compound; space group; case; theory; remark; result
(01-1)-oriented As2S3 surface; P-1; -; HSE06, as a correction to r²SCAN+rVV10; -; "E_vac − E_VBM (HSE06) 6.34 eV; electron affinity χ calculated with HSE06 4.54 eV"
(100)-oriented Co4InGe6 surface; I-42m; no spin; DFT (r2SCAN); -; surface energy per unit area 1.03 J/m²
CsYCdTe3; Cmcm; -; DFT (r2SCAN); -; volume per atom 38.4 Å³/atom
BaPr2ZnS5; I4/mcm; neutral S vacancy; DFT (r2SCAN); "unsure; 4f moments left out"; M_tot(with vacancy) − M_tot(pristine) 0.00 μB
10H-SiC; P3m1; Ni at an interstitial site; r²SCAN, against HSE06's band edges; -; "donor CTL below the CB minimum 2.22 eV; ionization energy of the deepest defect level, measured from the nearer band edge 0.68 eV"
PbAu3O6; R-3; -; DFT (r2SCAN); the magnetic order is undecided; magnetic moment per atom 0.10 μB per atom
(017)-oriented ZnGaPbSb3 surface; Imm2; -; r²SCAN+rVV10; -; surface energy per unit area 0.54 J/m²
Zr5C4; R-3m; B in dilute solid solution; DFT (r2SCAN); -; "enthalpy of solution of B -1.26 eV; solution energy of B at the solubility limit 0.23 eV; lattice volume change per dissolved boron atom 3.0 Å3"
anatase (TiO2); -; Ni at an interstitial site; r²SCAN, against HSE06's band edges; -; ionization energy of the deepest defect level, measured from the nearer band edge 1.74 eV
GdSiI; P-3m1; -; hybrid DFT (HSE06); -; calculated Eg 0.00 eV
CaZn15V16O48; P1; -; hybrid DFT (HSE06); the magnetic order is undecided; magnetic moment per atom 0.20 μB per atom
B2 TiOs; Pm-3m; -; RPA on RPBE's orbitals, for r²SCAN's lowest face; -; RPA surface energy 3.55 J/m²
FeTiSbO6; P42nm; -; r²SCAN+U; -; formation energy -2.22 eV atom⁻¹
Rb2VO3; Cmcm; -; r²SCAN+rVV10; -; "calculated density 4.47 g cm⁻³; signed distance to the hull of all other phases (positive above) 17 meV atom⁻¹; crystal binding energy relative to isolated atoms 4.88 eV atom⁻¹"
Sn2Te3; Pnma; -; r²SCAN+rVV10; -; "shear modulus G 9 GPa; Young's modulus 24 GPa"
(010)-oriented Mg3SeS2 surface; Cc; -; DFT (r2SCAN); -; ionization potential (IP) 6.56 eV
(100)-oriented BaHo2Te4 surface; Pnma; -; r²SCAN+rVV10; -; surface energy per unit area 0.55 J/m²
AgMg8Al15O32; R-3m; -; DFT (r2SCAN); -; calculated Eg 1.16 eV
KNF5; P-1; -; DFT (r2SCAN); the magnetic order is undecided; "largest atomic magnetic moment 0.48 μB; spontaneous magnetization 0.10 T; energy change from FM to the most stable non-FM ordering 0.0 meV per magnetic atom"
(10-14)-oriented ZrNbC2 surface; R-3m; slab: large; DFT (r2SCAN); -; H adsorption energy (r2SCAN) -0.14 eV
olivine-type CaMnGeO4; -; -; r²SCAN+U; -; "shear modulus G 46 GPa; Young's modulus 120 GPa"
Zr6Nb6C11; C2/m; (101) surface; DFT (r2SCAN); -; work function 3.51 eV
Hf2ON2; P1; Ag at an interstitial site; the study of a defect (r²SCAN, against HSE06's band edges); -; "E_form (mid-gap Fermi level, growth conditions favoring the defect) 4.64 eV; formation energy of the interstitial with the Fermi level at midgap, referenced to the pure element 4.64 eV"
In2SbAs; I-42d; -; r²SCAN+rVV10; -; formation energy -0.27 eV atom⁻¹